Within HISS, PdFeCu$_{3}$Ni$_{2}$ (P1) (remark: doubtful: it includes the strain energy of another functional's geometry) is found to have a mixing enthalpy with respect to P$\bar{1}$ PdCu$_{4}$Ni$_{2}$ and P$\bar{1}$ PdFe$_{4}$Ni$_{2}$ of -152.6 meV atom⁻¹.